DFT results

* reaction Cu(s) + CH3CH2I(g) → CuI(s) + 3/4 C(s) + 5/4 CH4(g): r²SCAN+rVV10//rev-vdW-DF2 (remark: not checked against measurements) electronic reaction energy -1.24 eV, reaction free energy with each gas at 1 bar (200 °C) -1.33 eV, reaction free energy with each gas at 1 bar (300 °C) -1.35 eV, reaction free energy with each gas at 1 bar (400 °C) -1.36 eV
* ZrSi$_2$(s) formation via ZrI$_4$(g) + 8 SiH$_3$Cl(g) → ZrSi$_2$(s) + 4 SiCl$_2$(g) + 2 SiI$_2$(g) + 12 H$_2$(g): RPBE//rev-vdW-DF2 (remark: this method missed its lab check, putting depositions too far uphill) electronic reaction energy 8.24 eV, reaction free energy with each gas at 1 bar (200 °C) 2.38 eV, reaction free energy with each gas at 1 bar (300 °C) 1.30 eV, reaction free energy with each gas at 1 bar (400 °C) 0.20 eV